{"compound": "WHf2S2Se4", "space_group": "C2", "method": "r2SCAN+rVV10", "density of states within about 0.2 eV of the Fermi energy [states/eV per atom]": 0.611}
{"compound": "Pb4SSe2Te", "space_group": "P2/m", "system": "-0.8% biaxial strain in the (001) plane", "method": "HISS+SOC", "volume [Å3/atom]": 29.0}
{"compound": "PN2Cl5", "space_group": "P1", "method": "r2SCAN+D3(BJ)", "calculated energy band gap [eV]": 3.18}
{"compound": "MgIn2GeN4", "space_group": "I-4", "method": "HLE17", "remark": "doubtful", "hole conductivity effective mass (directional harmonic mean) [m_0]": 0.449}
{"compound": "Y2PdAg", "space_group": "Fm-3m", "method": "DFT (PBEsol)", "volume [Å3/atom]": 21.8}
{"compound": "ZrTiAgIn", "space_group": "P4mm", "system": "on the lattice of ZrTiCuIn", "method": "DFT (PBEsol)", "density of states within about 0.2 eV of the Fermi energy [states/eV per atom]": 0.762, "direction-averaged Drude plasma frequency [eV]": 4.117, "Drude ħω_p (ab-plane component) [eV]": 4.523, "free-carrier plasma energy in the c direction [eV]": 3.153, "bulk resistivity × MFP, directional mean [10⁻¹⁶ Ω m²]": 12.94, "basal-plane resistivity scaling figure of merit (ρ0λ) [10⁻¹⁶ Ω m²]": 10.11}
{"compound": "strontium orthosilicate (Sr2SiO4)", "space_group": "Fddd", "method": "PET-MAD-S 1.6 (machine-learned potential)", "remark": "without LO-TO splitting", "maximum zone-center phonon frequency (no LO-TO splitting) [cm^-1]": 878}
{"compound": "Cd2Mg2SSe3", "space_group": "Amm2", "method": "CAM-B3LYP", "Debye temperature from elastic constants [K]": 245.3}
{"compound": "aluminum antimonide (AlSb)", "system": "-3% uniaxial strain along [111], other dimensions held", "method": "HSE06 hybrid DFT", "calculated minimum direct band gap [eV]": 2.224, "observed": "unstrained AlSb (zincblende, F-43m): smallest direct gap 2.32 eV (77 K, optical)"}
{"compound": "NaZnSeH", "space_group": "R-3m", "system": "+1.5% biaxial strain in the (11-20) plane, other dimensions held", "method": "r2SCAN+SOC", "strain-induced change in total energy [meV per atom]": 2.032, "mean in-plane stress σ∥ (positive = tensile) [GPa]": 1.152}
{"compound": "HfPd6Zn", "space_group": "P4/mmm", "method": "HISS", "volume [Å3/atom]": 15.3}
{"compound": "WMo2", "space_group": "Cmmm", "method": "r2SCAN meta-GGA", "electron-phonon coupling constant λ": 0.362, "electron mean free path at 300 K [nm]": 13.48}
{"compound": "GaGeSb", "space_group": "R-3m", "method": "PET-OMAD-S (machine-learned potential)", "B0 [GPa]": 50}
{"compound": "AlB2P2Sb", "space_group": "P3m1", "method": "HISS", "volume [Å3/atom]": 16.5}
{"compound": "NbTa2Mo3", "space_group": "Cmm2", "method": "DFT (PBEsol)", "bulk resistivity at room temperature [μΩ-cm]": 8.8}
{"compound": "TaCo2Ga", "space_group": "Fm-3m", "system": "-3.6% biaxial strain in the (001) plane, other dimensions held", "method": "DFT-LDA", "total magnetic moment per atom [μB/atom]": 0.23}